At the DFT-LDA level, AlGaInAs$_3$ (space group P3m1) shows a calculated gap between filled and empty levels of 0.114 eV. At the HSE level, a neutral vacant oxygen site (VO) (3-fold site) in MgSr$_2$PoO$_6$ (space group C2/m) (30-site supercell) shows a calculated gap between filled and empty levels of 1.815 eV. According to SCAN0, an arsenic substitutional on selenium (AsSe) (site 3 of 5) in Zr$_2$HfSSe$_5$ (space group P3m1) (1 out of 20) has a calculated gap between filled and empty levels of 0.000 eV. At the PBEsol+D3(BJ) level, Br substituting for Se in BeAg2GeSe4 (space group I-4) (1 in 16) shows a calculated gap between filled and empty levels of 0.000 eV. At the DD-RSH-CAM level, a neutral vacant oxygen site (VO) (site 1 of 8) in ordered Hf$_{0.25}$Ti$_{0.75}$O$_2$ (space group Cm) (36-site supercell) shows a calculated gap between filled and empty levels of 1.977 eV. According to DFT-LDA, a neutral vacant lead site (VPb) in PbTiO$_3$ (PTO) (space group P2$_1$/m) (30-site supercell) has a calculated gap between filled and empty levels of 1.176 eV. According to WC, 4H-germanium (remark: doubtful: the k-points may have missed a band edge, or a crossing of bands) has a calculated gap between filled and empty levels of 0.077 eV. According to HSE, a titanium substitutional on calcium (TiCa) (11-fold site) in Ca$_3$SiO (space group Imma) (with 16.7% titanium) has a calculated gap between filled and empty levels of 0.000 eV, a net spin moment of the cell of 2 μB and a largest spin moment on one atom of 1.464 μB. According to r²SCAN, ordered Mg$_{0.5}$Hg$_{0.5}$SnAs$_2$ (space group I$\bar{4}$) has a calculated gap between filled and empty levels of 0.117 eV. At the MS0 level, a phosphorus substitutional on oxygen (PO) in La$_2$C$_2$N$_4$O (space group C2/c) (1 out of 6) shows a calculated gap between filled and empty levels of 1.279 eV. At the DD-r2SCANH level, a silver substitutional on zirconium (AgZr) (8-fold site) in Zr$_3$GeO$_8$ (space group I$\bar{4}$2m) (1 out of 6) (remark: doubtful: the k-mesh, or the interpolation on it, may be too coarse) shows a calculated gap between filled and empty levels of 0.794 eV. At the HSE level, a neutral vacant germanium site (VGe) (6-fold site) in ZnCdGeO$_4$ (space group Cm) (28-site supercell) shows a calculated gap between filled and empty levels of 1.154 eV, a net spin moment of the cell of 4 μB and a largest spin moment on one atom of 0.833 μB. At the CAM-B3LYP level, Sb substituting for Se (site 1 of 3) in La3AgSiSe7 (space group P63) (1 in 28) shows a calculated gap between filled and empty levels of 3.455 eV, a net spin moment of the cell of 1 μB and a largest spin moment on one atom of 0.470 μB. According to HSE, a platinum substitutional on germanium (PtGe) in chalcopyrite zinc germanium arsenide (1 out of 8) has a calculated gap between filled and empty levels of 0.000 eV. According to HSE, a neutral native zirconium interstitial (Zr$_{i}$) in Pd$_4$TiZrHfAs$_4$ (space group P1) (33-site supercell) has a calculated gap between filled and empty levels of 0.000 eV. According to GGA-PBEsol, a neutral Ta vacancy (site 1 of 3) in Ta3Nb3AsP5 (space group Cm) (36-atom cell) has a calculated gap between filled and empty levels of 0.000 eV. According to HSE, a copper substitutional on magnesium (CuMg) in SnSc$_2$MgO$_6$ (space group R3) (1 out of 4) has a calculated gap between filled and empty levels of 3.146 eV, a net spin moment of the cell of 1 μB and a largest spin moment on one atom of 0.802 μB. At the GGA-PBEsol level, a neutral Cu vacancy (3-fold site) in MnCu2TeO6 (space group R3) (40-atom cell) (remark: doubtful) shows a calculated gap between filled and empty levels of 0.000 eV. At the HSE level, a sulfur substitutional on arsenic (SAs) (site 2 of 2) in Ga$_7$PAs$_2$Sb$_4$ (space group Cm) (1 out of 6) shows a calculated gap between filled and empty levels of 0.000 eV. According to r²SCAN, an antimony substitutional on tellurium (SbTe) (next to 2 Pb and 4 Sn) in Sn$_3$PbTe$_4$ (space group Cmmm) (1 out of 16) has a calculated gap between filled and empty levels of 0.000 eV. According to HSE, a mercury substitutional on silver (HgAg) in TiAg$_3$NaTe$_4$ (space group P$\bar{4}$3m) (1 out of 12) has a calculated gap between filled and empty levels of 0.644 eV, a net spin moment of the cell of 1 μB and a largest spin moment on one atom of 0.565 μB. At the DD-RSH-CAM level, a bromine substitutional on oxygen (BrO) (site 3 of 3) in NbCsP$_2$O$_8$ (space group C2/m) (1 out of 24) shows a calculated gap between filled and empty levels of 4.128 eV, a net spin moment of the cell of 1 μB and a largest spin moment on one atom of 0.816 μB. According to GGA-PBEsol, a sodium substitutional on rubidium (NaRb) in Bi$_3$Mg$_4$Rb (space group P4/mmm) (1 out of 4) has a calculated gap between filled and empty levels of 0.178 eV. According to HSEsol, a gallium substitutional on iron (GaFe) (site 3 of 3) in Fe$_2$TiBa$_3$O$_9$ (space group P$\bar{3}$m1) (1 out of 4) has a calculated gap between filled and empty levels of 1.360 eV, a net spin moment of the cell of 11 μB and a largest spin moment on one atom of 4.208 μB.